Hf5S5Se3Te2 in Cm, neutral Te-on-Se antisite (site 3 of 3), 30-atom cell, from the pure elements; r2SCAN (remark: doubtful: it includes the strain energy of another functional's geometry); formation energy E$_{f}$ 1.0 eV
BaPtCu in P-6m2, neutral point defect $\mathrm{B_{i}}$, 24-atom cell, μ$_{i}$ = μ$_{i}$(pure element); HSE06 (remark: doubtful: it includes the strain energy of another functional's geometry); formation energy E$_{f}$ 1.2 eV
HfTi$_{2}$Cu$_{3}$Ga$_{3}$ in Amm2; r2SCAN+SOC; electronic density of states near the Fermi level (within about 0.4 eV) 0.470 states/eV per atom; formation energy referenced to the P-62m phases of HfCuGa and TiCuGa 3.999 meV/atom
TaSe2 in Cmce, sheet, 3 layers; r2SCAN+D3(BJ); cleavage energy E$_{cl}$ 0.4 J/m²
RuTlF$_{6}$ in R-3m, (11-20)-oriented surface, d$_{slab}$ = 3.8 Å; PBEsol; total magnetic moment per atom 0.4 μB per atom
Ba$_{2}$SbSnP in P2$_{1}$/m, (100)-oriented surface, d$_{slab}$ = 14.7 Å; PBEsol; surface energy 0.3 J/m²
Cu3Au-type TiPt$_{3}$, point defect $\mathrm{Sc_{Pt}}$, 1 out of 24; r2SCAN; lattice parameter a 3.934 angstrom; mean distance between the dopant and its 12 nearest neighbours 2.810 angstrom; change in cell volume per atom 0.971 %
ScWN$_{3}$ in P2$_{1}$/m; PET-MAD-S 1.6 (machine-learned potential); formation energy per atom -1.2 eV atom⁻¹